First-principles data

[optB86b-vdW] BaWN3 (C2/m) (remark: doubtful: it includes the strain energy of another functional's geometry): formation energy per atom = -0.77 eV per atom
[r2SCAN] Zr2IrCo3 (R-3m): formation energy per atom = -0.36 eV per atom
[r2SCAN] Zr2Pt2Se7Te (P3m1) (remark: doubtful: it includes the strain energy of another functional's geometry): formation energy per atom = -1.00 eV per atom
[PBEsol] Hf3ZnCd2Ga6 (C2/m): formation energy per atom = -0.34 eV per atom
[r2SCAN] Sc3Ru2Pt (Cmmm): formation energy per atom = -0.92 eV per atom
[optPBE-vdW] ZrSnPtS6 (P3m1): formation energy per atom = -0.90 eV per atom
[HSE06] HfTi3N2 (Imma): formation energy per atom = -1.35 eV per atom
[r2SCAN] Au3Sn2In (P-6m2): formation energy per atom = 0.08 eV per atom
[MACE-MPA-0 (machine-learned potential)] SrNiAgGa (R3m): formation energy per atom = -0.28 eV per atom
[optB88-vdW] SrSbAs (P3m1): formation energy per atom = -0.68 eV per atom
[MS-B86bl] Pb3SnSe4 (P4/mmm): formation energy per atom = -0.44 eV per atom
[r2SCAN] AgCuIn2Te4 (I-42m): formation energy per atom = -0.37 eV per atom